monoclinic ScRh₃B₂ [C2/c] was studied in r2SCAN, where its maximum phonon frequency ω_max at the Gamma point (no NAC) equals 691 cm-1, its wavenumber of the softest optical phonon equals 42 cm-1 and its Sc vibrational wavenumber (in phase with its own images) equals 161 cm-1. GaSCl [Pnma] was studied in r2SCAN+rVV10, where its maximum phonon frequency ω_max at the Gamma point (no NAC) equals 431 cm-1, its Raman shift of the most intense peak equals 335 cm-1, its Raman scattering efficiency of the strongest peak above 50 cm⁻¹ equals 691.9 10⁻⁹ per cm and steradian, its total Raman efficiency S_tot for shifts above 50 cm⁻¹ without LO lines equals 1601.5 10⁻⁹ per cm and steradian and its area of the strongest Raman peak normalized to the total area above 50 cm⁻¹ (LO phonons omitted) equals 43 %. Within r2SCAN+rVV10, BaCu2Sb2 [P4/nmm] is found to have a maximum phonon frequency ω_max at the Gamma point (no NAC) of 172 cm-1, a wavenumber of the softest optical phonon of 32 cm-1 and a Ba vibrational wavenumber (in phase with its own images) of 92 cm-1. Within r2SCAN, tetragonal NaZnAs [P4/nmm] is found to have a maximum phonon frequency ω_max at the Gamma point (no NAC) of 229 cm-1, a Raman shift of the most intense peak of 189 cm-1, a Raman scattering efficiency of the strongest peak above 50 cm⁻¹ of 1259.9 10⁻⁹ per cm and steradian, a total Raman efficiency S_tot for shifts above 50 cm⁻¹ without LO lines of 1968.0 10⁻⁹ per cm and steradian and an area of the strongest Raman peak normalized to the total area above 50 cm⁻¹ (LO phonons omitted) of 64 %. Within r2SCAN+rVV10, rhombohedral YBr₃ [R-3] is found to have a maximum phonon frequency ω_max at the Gamma point (no NAC) of 222 cm-1, a frequency of the most intense Raman mode in the 120–400 cm⁻¹ range of 160 cm-1, a scattering efficiency S of the strongest band at Raman shifts from 120 to 400 cm⁻¹ of 204.4 10⁻⁹ per cm and steradian, a total Raman efficiency S_tot in the 120–400 cm⁻¹ window without LO lines of 255.5 10⁻⁹ per cm and steradian and an area of the dominant Raman band in the 120–400 cm⁻¹ window normalised to the whole-spectrum area of 46 %. tetragonal BaSnF₅ [I4/mmm] was studied in r2SCAN, where its maximum phonon frequency ω_max at the Gamma point (no NAC) equals 545 cm-1, its frequency of the most intense Raman mode in the 120–400 cm⁻¹ range equals 177 cm-1, its scattering efficiency S of the strongest band at Raman shifts from 120 to 400 cm⁻¹ equals 64.5 10⁻⁹ per cm and steradian, its total Raman efficiency S_tot in the 120–400 cm⁻¹ window without LO lines equals 150.6 10⁻⁹ per cm and steradian and its area of the dominant Raman band in the 120–400 cm⁻¹ window normalised to the whole-spectrum area equals 23 %. trigonal ThW₂O₈ [P-3m1] was studied in r2SCAN, where its maximum phonon frequency ω_max at the Gamma point (no NAC) equals 1012 cm-1, its scattering efficiency S of the strongest band at Raman shifts from 700 to 1400 cm⁻¹ equals 211.0 10⁻⁹ per cm and steradian, its total Raman efficiency S_tot in the 700–1400 cm⁻¹ window without LO lines equals 413.6 10⁻⁹ per cm and steradian and its area of the dominant Raman band in the 700–1400 cm⁻¹ window normalised to the whole-spectrum area equals 34 %. trigonal NaIr(SO₄)₂ [P-3] was studied in r2SCAN, where its maximum phonon frequency ω_max at the Gamma point (no NAC) equals 1279 cm-1, its frequency of the most intense IR-active mode equals 988 cm-1, its strongest IR peak intensity normalized to the sum of all IR intensities equals 63 %, its integrated molar absorption coefficient of the strongest IR line equals 5490 km/mol per formula unit and its total IR intensity per unit volume equals 59.64 km/mol per Å³.